DFT-PBEsol predicts that TaB4 [P6_3/mmc, #194] has a DOS near EF (about ±0.2 eV) of 0.253 states/eV per atom.
HSE03 predicts that SrMgAgSn2 [I-4m2] (-3% uniaxial strain along [001]) has a V/N of 26.4 A^3/atom.
evGW@r2SCAN gives ordered LiTlS0.5Te1.5 [C2, #5] (+0.5% isotropic strain within the (001) plane) a calculated VBM–CBM gap of 1.65 eV.
DFT-PBEsol predicts that LaCoC2 [Amm2] has a DOS near EF (about ±0.2 eV) of 0.401 states/eV per atom, an avg. Fermi velocity vF of 2.028 10⁵ m/s, a polarization-averaged intraband plasma energy of 1.841 eV and an orientationally averaged ρλ figure of merit of 33.29 10⁻¹⁶ Ω m².
DFT-PBEsol predicts that ordered ZnS0.25Se0.75 [Cm, #8] has a calculated minimum direct energy gap of 1.391 eV.
GLLB-SC gives anticotunnite Li2O a calculated minimum direct energy gap of 9.574 eV.
HSE06+D3(BJ) gives Pt3HfS8 [P-3m1, #164] (-3% isotropic strain within the (0001) plane) (remark: without LO-TO splitting) a highest Γ-point phonon frequency of 378 cm⁻¹.
PBEsol+DMFT predicts that Zn3RuCd2 [R-3m, #166] has a largest persistent d-electron local moment in the paramagnet of 0.093 μB, an instantaneous d-shell moment (maximum over sites) of 1.320 μB and an effective mass enhancement of 1.089.
hybrid DFT (HSE06) predicts that MoW2Ta [Immm, #71] has a speed of sound (shear waves, polycrystal) of 2.803 km s⁻¹ and an elastic Debye temperature θD of 369.0 K.
DFT-PBEsol predicts that AgAu2TeSe3I [Cm] has a V/N of 26.9 A^3/atom.
hybrid DFT (HSE06) gives Mg5ZnTe6 [P-31m] (+1% uniaxial strain along [0001]) a length of lattice vector a of 7.229 Å, a unit-cell edge length c of 6.857 Å, a density of 5.096 g/cm3, an average nearest-neighbour interatomic distance of 2.941 Å, a min. Zn–1NN distance of 2.924 Å and a longest Zn–X distance (X = first-shell neighbor) of 2.924 Å.
DFT (LDA) predicts that ordered YAl0.5In0.5I4 [P-1, #2] (remark: doubtful: it includes the strain energy of another functional's geometry) has a ΔH_mix relative to YAlI4 (C2/m) and YInI4 (C2/m) of 2.474 meV atom⁻¹.